PBEsol run on rhombohedral CGe4 in R-3m, rhombohedral, point defect Al_Ge (site 3 of 4), substitution level 1/24 finished: density of states within about 0.4 eV of the Fermi energy = 0.109 states/eV per atom
PBEsol run on trigonal In2PdRh3Y2 in P3m1, trigonal, point defect Pd_Y^0 (next to 6 In, 1 Pd and 7 Rh), supercell size: 32 atoms finished: density of states within about 0.4 eV of the Fermi energy = 0.678 states/eV per atom
HSE06 run on La5Si2Te in Fmmm finished: density of states within about 0.4 eV of the Fermi energy = 0.992 states/eV per atom
r2SCAN run on trigonal NbTi3Zn8 in P3m1, trigonal, point defect Ag_Zn (site 1 of 4), substitution level 1/24 finished: density of states within about 0.4 eV of the Fermi energy = 0.547 states/eV per atom, near-E_F spin polarization = -18.74 %, M_tot per cell = 12.89 μB, largest single-site spin moment (m_max) = 1.282 μB
vdW-DF-cx run on Sr2CaAg2 in P4/mbm, La substituting for Sr, 1 in 12 finished: density of states within about 0.4 eV of the Fermi energy = 0.683 states/eV per atom
LDA run on CeIrGe3 in I4mm, Si substituting for Ge (4-fold site), 1 in 15 finished: density of states within about 0.4 eV of the Fermi energy = 2.156 states/eV per atom, near-E_F spin polarization = 37.40 %, M_tot per cell = 2.435 μB, largest single-site spin moment (m_max) = 0.490 μB
HSE06 run on trigonal Al9CoMoNb in P312, trigonal, point defect v_Al^0 (site 3 of 4), supercell size: 36 atoms finished: density of states within about 0.4 eV of the Fermi energy = 0.305 states/eV per atom, near-E_F spin polarization = 13.50 %, M_tot per cell = 6.308 μB, largest single-site spin moment (m_max) = 1.930 μB
PBEsol run on Ni6Sn4InBi in Amm2 finished: density of states within about 0.4 eV of the Fermi energy = 0.513 states/eV per atom